Computed values

PBEsol on rescaled r2SCAN geometries predicts that an isolated 0.62 nm thick (110) slab of Al<sub>2</sub>Sc in Fd-3m (5 atomic planes, top and bottom surfaces terminated by aluminum) (remark: this method missed its lab check on elements' work functions) has a work function of 4.52 eV.

r2SCAN+rVV10 gives S-covered Mo(211) at a coverage of 8.3 S atoms/nm², starting from the clean surface (A = 0.97 nm² per surface cell) (remark: a rebuilt layer, which a real surface needn't reach; r2SCAN+rVV10's magnetism here may be an artefact; this method missed its lab check on level shifts) a work function of 5.01 eV and a change in work function from the unmodified surface of 0.81 eV.

DFT-r2SCAN gives an isolated 1.19 nm thick (111) slab of Au in Fm-3m (thickness: 5 atomic layers, adsorbate: N (ordered, top side only), coverage: 6.8 atoms/nm²) (remark: this method missed its lab check on elements' work functions; the adsorbed layer is unstable against desorbing as molecules) a work function (mean of the top and bottom faces) of 5.65 eV.

rev-vdW-DF2//r2SCAN+rVV10 gives S-covered Ru(10-10) at a coverage of 2.2 S atoms/nm², starting from the clean surface (A = 0.92 nm² per surface cell) (remark: r2SCAN+rVV10 missed its lab check on level shifts; r2SCAN+rVV10's magnetism here may be an artefact) a work function of 5.01 eV and a change in work function from the unmodified surface of 0.00 eV.

DFT-r2SCAN gives an isolated 1.21 nm thick (110) slab of Rh in Fm-3m (thickness: 9 atomic layers, adsorbate: N (ordered, top side only), coverage: 9.8 atoms/nm²) (remark: this method missed its lab check on elements' work functions; magnetic here, unlike the bulk, perhaps spuriously) a work function (mean of the top and bottom faces) of 4.84 eV.